Simulation summary

r²SCAN gives MgZnO2 (Pmc21) with Si on 3.12% of the Zn sites (6.6×10²⁰ cm⁻³) (ordered alloy, periodic array of neutral dopants, at the undoped r2SCAN lattice, site symmetry m) (remark: not checked against measurements) an average Si nearest-neighbor distance of 1.665 Å, a distance from Si to its closest neighboring atom of 1.663 Å, a longest bond length around Si of 1.669 Å, a magnitude of the Si off-centring from the lattice site of 0.03 Å and a mean bond distance between the atom to be replaced and its first neighbours in the perfect host crystal of 1.982 Å.